InGaZnO4 in a low-density amorphous state at 5.53 g/cm³, O atom (bonded to 2 In and 1 Zn; 2.87 Å from the defect) at interstitial H (charge -1; as H on metal; nearest metals In at 1.8 Å, In at 2.1 Å, Zn at 2.9 Å, In at 3.4 Å and In at 3.5 Å) by r²SCAN (remark: such values missed their lab check; a learned potential made the glass; usually not the lowest form at this charge) => ¹⁷O C_Q 5.39 MHz, asymmetry ηQ of the quadrupole coupling tensor 0.08
amorphous Ga2O3, O atom (bonded to 3 Ga; 3.78 Å from the defect) at interstitial H (charge -1; as H on metal; nearest metals Ga at 1.6 Å, Ga at 2.8 Å, Ga at 2.9 Å, Ga at 3.0 Å and Ga at 3.2 Å) by LAK on r2SCAN geometries (remark: such values missed their lab check; a learned potential made the glass; usually not the lowest form at this charge) => ¹⁷O C_Q 6.91 MHz
amorphous In-Ga-Zn-O (In:Ga:Zn = 2:3:1), O atom (bonded to 4 In at 2.07 to 2.33 Å), defect-free, quenched sample 1 by HSE06 on r2SCAN geometries (remark: such values missed their lab check; a learned potential made the glass) => ¹⁷O C_Q -2.52 MHz
amorphous In-Ga-Zn-O (In:Ga:Zn = 1:3:2), O atom (bonded to 2 Ga and 2 Zn; 3.01 Å from the defect) at interstitial H (charge -1; as a hydroxyl; nearest metals Zn at 2.4 Å, In at 2.7 Å, In at 2.8 Å, Ga at 2.8 Å and Ga at 3.0 Å) by HSE06 on r2SCAN geometries (remark: such values missed their lab check; a learned potential made the glass; it may ionize in a larger cell; metals trap two of the electrons, and in HSE06 such forms are almost never as stable as charge +1) => ¹⁷O C_Q 2.29 MHz
amorphous In-Ga-Zn-O (In:Ga:Zn = 2:1:3), O atom (bonded to 1 In, 1 Ga and 2 Zn; 3.53 Å from the defect) at an O vacancy (charge +2; the missing O was bonded to 2 In and 1 Zn; nearest metals Zn at 2.1 Å, In at 2.2 Å, In at 2.3 Å, In at 3.3 Å and Zn at 3.5 Å) by r²SCAN (remark: such values missed their lab check; a learned potential made the glass) => ¹⁷O C_Q -1.29 MHz, asymmetry ηQ of the quadrupole coupling tensor 0.85
amorphous In-Ga-Zn-O (In:Ga:Zn = 2:1:1), O atom (bonded to 2 In, 1 Ga and 1 Zn; 3.55 Å from the defect) at interstitial H (charge -1; as a hydroxyl; nearest metals Zn at 2.5 Å, Ga at 2.8 Å, In at 2.8 Å, In at 3.0 Å and In at 3.0 Å) by LAK on r2SCAN geometries (remark: such values missed their lab check; a learned potential made the glass; it may ionize in a larger cell; metals trap two of the electrons, and in HSE06 such forms are almost never as stable as charge +1) => ¹⁷O C_Q -3.71 MHz
amorphous In-Ga-Zn-O (In:Ga:Zn = 5:1:3), O atom (bonded to 2 In and 1 Ga; 3.94 Å from the defect) at interstitial H (charge -1; as H on metal; nearest metals Zn at 1.7 Å, Ga at 1.7 Å, Zn at 2.8 Å, Zn at 2.9 Å and Ga at 3.1 Å) by LAK on r2SCAN geometries (remark: such values missed their lab check; a learned potential made the glass; usually not the lowest form at this charge; includes a lasting rearrangement of the glass) => ¹⁷O C_Q 5.40 MHz
amorphous In-Ga-Zn-O (In:Ga:Zn = 10:1:1), O atom (bonded to 2 In and 1 Ga at 1.88 to 2.40 Å), defect-free, quenched sample 4 by r²SCAN (remark: such values missed their lab check; a learned potential made the glass) => ¹⁷O C_Q 3.64 MHz, asymmetry ηQ of the quadrupole coupling tensor 0.55
amorphous In-Ga-Zn oxide (In:Ga:Zn = 1:4:1), O atom (bonded to 1 In, 2 Ga and 1 Zn at 1.90 to 2.32 Å), defect-free, quenched sample 1 by HSE06 on r2SCAN geometries (remark: such values missed their lab check; a learned potential made the glass) => ¹⁷O C_Q 4.21 MHz
amorphous In-Zn oxide (In:Zn = 2:1), O atom (bonded to 3 In at 2.14 to 2.18 Å), defect-free, quenched sample 2 by r2SCAN with semicore states (remark: such values missed their lab check; a learned potential made the glass) => ¹⁷O C_Q 3.15 MHz
amorphous In-Ga-Zn-O (In:Ga:Zn = 3:1:2), O atom (bonded to 3 In; 3.82 Å from the defect) at an O vacancy holding one H (charge -1; as H on metal; the missing O was bonded to 2 In and 2 Zn; nearest metals In at 1.3 Å, In at 1.7 Å, In at 2.8 Å, Zn at 3.8 Å and Ga at 3.8 Å) by LAK on r2SCAN geometries (remark: such values missed their lab check; a learned potential made the glass; metals trap two of the electrons, and in HSE06 such forms are almost never as stable as charge +1) => ¹⁷O C_Q 4.25 MHz